DFT results

Task: estimate the r2SCAN+D3(BJ) result for tetragonal rubidium tellurate (I4/mmm).
Answer: enthalpy of formation -1.55 eV atom⁻¹

Task: estimate the r2SCAN+SOC result for monoclinic TaWRu$_4$Pt$_2$ (C2/m).
Answer: enthalpy of formation -0.29 eV atom⁻¹

Q: What does AM05 give for cesium silver bismuth bromide double perovskite (remark: doubtful: it includes the strain energy of another functional's geometry)?
A: The enthalpy of formation is -1.17 eV atom⁻¹.

Task: estimate the r2SCAN-L result for trigonal SnTiS$_2$Se$_2$ (P3m1) (remark: doubtful: it includes the strain energy of another functional's geometry).
Answer: enthalpy of formation -0.87 eV atom⁻¹

Q: What does BLYP give for orthorhombic ordered BaPdSi$_{0.5}$Ge$_{2.5}$ (Amm2)?
A: The enthalpy of formation is -0.48 eV atom⁻¹.

Task: estimate the DFT (PBEsol) result for rhombohedral YHfN$_2$ (R$\bar{3}$m).
Answer: enthalpy of formation -1.93 eV atom⁻¹

Q: What does DFT (PBEsol) give for SrLaPS (R3m)?
A: The enthalpy of formation is -1.81 eV atom⁻¹.

Q: What does RPA@r2SCAN give for rhombohedral Ba$_2$BiSbO$_6$?
A: The enthalpy of formation is -2.27 eV atom⁻¹.

Q: What does DFT (PBEsol) give for rhombohedral Mg$_3$Cu$_4$S$_5$Se$_2$ (R3m)?
A: The enthalpy of formation is -0.58 eV atom⁻¹.

Q: What does MS0 give for Al4PAs2Sb (R3m)?
A: The enthalpy of formation is -0.54 eV atom⁻¹.

Task: estimate the SG4 result for orthorhombic ordered Cs$_{0.5}$K$_{0.5}$AuF$_4$ (Imm2).
Answer: enthalpy of formation -1.69 eV atom⁻¹

Task: estimate the PET-OMAD-S+D3(BJ) (machine-learned potential) result for tetragonal ordered Ga$_{0.2}$Al$_{0.8}$P (I$\bar{4}$m2).
Answer: enthalpy of formation -0.48 eV atom⁻¹